Compound	Symmetry	Method	Net moment [μB/atom]
hexagonal Na$_3$Sb	-	r2SCAN+rVV10	0.00
monoclinic ScOI	C2/m, #12	r2SCAN+rVV10	0.00